Crystal  System  Method  Remark  0 K thermochemical limit for the reaction [eV]
fragmentation of an isolated Pt(PF<sub>3</sub>)<sub>2</sub> molecule into Pt(PF<sub>3</sub>)⁻ and PF<sub>3</sub> upon electron attachment  -  ωB97M-V//ωB97X-D3(BJ)  not checked against measurements  0.62
gas-phase ion-pair formation e⁻ + n-C3F7OCH3 → CF3CF2CF2OCH2⁺ + H⁻ + e⁻  parent molecule: heptafluoropropyl methyl ether  ωB97M-V//ωB97X-D3(BJ)  not checked against measurements  11.48
TaHCl⁻ + Cl dissociation channel of electron attachment to an isolated TaHCl<sub>2</sub> molecule  -  B2GP-PLYP-D3(BJ)//ωB97X-D3(BJ)  not checked against measurements; a ground state's spin is unsure  3.94
GaCl(NH<sub>3</sub>)⁺ + Cl + 2e⁻ channel in electron ionization of gaseous GaCl<sub>2</sub>(NH<sub>3</sub>)  -  CCSD(T)//ωB97X-D3(BJ)  not checked against measurements  10.68
the gas-phase ion-pair formation e⁻ + AsCl2(NHMe) → AsCl(NHMe)⁺ + Cl⁻ + e⁻  -  B2GP-PLYP-D3(BJ)//ωB97X-D3(BJ)  not checked against measurements  6.77
the gas-phase dissociative electron attachment e⁻ + CHFI → CHF + I⁻  -  r²SCAN-D4//ωB97X-D3(BJ)  not checked against measurements  -0.58
the gas-phase dissociative ionization e⁻ + SnCl3(NEtMe) → SnCl3 + NEtMe⁺ (rearranged) + 2 e⁻  -  PBE0-D3(BJ)//ωB97X-D3(BJ)  not checked against measurements  7.61
gas-phase dissociative ionization e⁻ + Ir(acac)(chd) → Ir(chd) + acac⁺ (rearranged) + 2 e⁻  acac: acetylacetonato, chd: 1,3-cyclohexadiene  r²SCAN-D4//ωB97X-D3(BJ)  not checked against measurements  13.58
the gas-phase ion-pair formation e⁻ + SiMe2(NMe2) → SiMe2⁺ + NMe2⁻ + e⁻  -  PBE0-D3(BJ)//ωB97X-D3(BJ)  not checked against measurements  10.13
the gas-phase dissociative ionization e⁻ + SnCl(NMe2)2 → SnCl(NMe2) + NMe2⁺ + 2 e⁻  -  r²SCAN-D4//ωB97X-D3(BJ)  not checked against measurements; a ground state's spin is unsure; the ion is taken intact, though it has a lower isomer  9.35
the gas-phase ion-pair formation e⁻ + InMe2(NC4H8) → InMe2⁻ + NC4H8⁺ (rearranged) + e⁻  ligand: pyrrolidino  PBE0-D3(BJ)//ωB97X-D3(BJ)  not checked against measurements  6.62
reaction SeOF(g) + e⁻ → SeO(g) + F⁻(g)  -  CCSD(T)//ωB97X-D3(BJ)  not checked against measurements  0.07
gas-phase dissociative ionization e⁻ + SeH(OiPr) → Se(OiPr) + H⁺ + 2 e⁻  -  CCSD(T)//ωB97X-D3(BJ)  not checked against measurements  16.54
the gas-phase dissociative electron attachment e⁻ + AsCl2(NHMe) → AsCl(NHMe)⁻ + Cl  -  PBE0-D3(BJ)//ωB97X-D3(BJ)  not checked against measurements  2.03
gas-phase dissociative ionization e⁻ + BF3(SMe2) → BF2(SMe2)⁺ + F + 2 e⁻  -  CCSD(T)//ωB97X-D3(BJ)  not checked against measurements  12.45
gas-phase ion-pair formation e⁻ + Ti(NHMe)4 → Ti(NHMe)3⁺ + NHMe⁻ + e⁻  -  r²SCAN-D4//ωB97X-D3(BJ)  not checked against measurements  8.83
reaction Ru(O)H(g) + e⁻ → RuO(g) + H⁻(g)  -  CCSD(T)//ωB97X-D3(BJ)  not checked against measurements; some of this molecule's thresholds have a large triples correction  2.05
the gas-phase dissociative ionization e⁻ + La(OMe)2 → La(OMe)⁺ + OCH3 + 2 e⁻  -  ωB97M-V//ωB97X-D3(BJ)  not checked against measurements  9.81
the gas-phase ion-pair formation e⁻ + MgCpBr → MgCp⁺ + Br⁻ + e⁻  -  r²SCAN-D4//ωB97X-D3(BJ)  not checked against measurements  7.56
electron ionization of gaseous Ir(C<sub>2</sub>H<sub>4</sub>)<sub>2</sub> with neutral loss of Ir(C<sub>2</sub>H<sub>4</sub>) to leave C<sub>2</sub>H<sub>4</sub>⁺ and 2 free electrons  -  B2GP-PLYP-D3(BJ)//ωB97X-D3(BJ)  not checked against measurements  12.58
the gas-phase dissociative ionization e⁻ + Co(CO)(NO)(N2) → Co(NO)(N2) + CO⁺ + 2 e⁻  -  r²SCAN-D4//ωB97X-D3(BJ)  not checked against measurements  15.74
reaction MoOCl<sub>2</sub>(g) + e⁻ → MoOCl(g) + Cl⁻(g)  -  ωB97M-V//ωB97X-D3(BJ)  not checked against measurements  0.82
dissociative ionization of gaseous WSF<sub>3</sub> into WF<sub>3</sub> + S⁺ + 2 e⁻ by electron impact  -  PBE0-D3(BJ)//ωB97X-D3(BJ)  not checked against measurements; a ground state's spin is unsure  15.31
gas-phase dissociative electron attachment e⁻ + SiH3(dmp) → SiH2(dmp) + H⁻  dmp: 3-dimethylaminopropyl  ωB97M-V//ωB97X-D3(BJ)  not checked against measurements  3.12